formula	space group	system	functional	mean outward shift of the defect site's first shell of neighbours [Å]	largest shift of a host atom [Å]
rhombohedral ScAl3O6	R3	neutral V(Al) center (site 2 of 3), 40-atom supercell	DFT-PBE	0.188	0.234
InGa4Sb5	Cm	neutral Sb vacancy (site 1 of 5), 30-atom cell	DFT-PBEsol	-0.498	0.895
monoclinic ordered Cd0.5Zn0.5O	Cm	neutral V(Cd) center, +3% biaxial epitaxial strain on (10-10) (ordered-phase indexing), 36-atom simulation cell	DFT-PBE	0.153	0.262
tetragonal TiWAl6	P4/mmm	neutral W(Ti) center, 32-atom supercell	DFT-PBE	0.005	0.044